{"compound": "gaseous NF2Cl", "system": "name: chlorodifluoroamine", "method": "ωB97X-D3(BJ)", "q_Hirshfeld(N) [e]": 0.08, "Hirshfeld (stockholder) charge of each F atom [e]": -0.05, "q_Hirshfeld(Cl) [e]": 0.03}
{"compound": "a-In–Ga–Zn–O with cation ratio In:Ga:Zn = 1:1:2", "system": "Zn atom (neighbours O at 1.92, 2.00 and 2.06 Å; H at 1.65 Å; nearest metal Zn at 2.81 Å; 1.65 Å from the defect) at an O vacancy holding one H (charge +1; as H on metal; the missing O was bonded to 1 In and 2 Zn; nearest metals Zn at 1.8 Å, In at 2.0 Å, Zn at 2.8 Å, Zn at 2.9 Å and Zn at 3.0 Å)", "method": "r2SCAN meta-GGA", "remark": "not checked against measurements; a learned potential made the glass; without the cell's charged background, about 0.2 eV higher per unit of positive charge; with the core hole its sign may differ", "initial-state Zn 1s core-level shift (CLS) from the mean Zn binding energy in the defect-free film [eV]": 0.87, "defect-induced initial-state shift in the Zn 1s binding energy of the same atom [eV]": 0.65}